rev-vdW-DF2 predicts that the band of the O-H stretch of OH bonded to Si (one mode per cell) at the reacting site before the step O-SiMe3* + Al2Me6 → O-Al2Me5* + SiMe4 (earlier: SiMe3(NMe2) binds at O-H and loses NMe2 as HNMe2) on alpha-cristobalite SiO<sub>2</sub> (101) surface carrying 4.9 × 10¹⁴ single silanols/cm² (simulation cell of 1.6 nm²) (remark: not checked against measurements) has an IR intensity per cell from the dynamic dipole normal to the surface of 3.2 km/mol.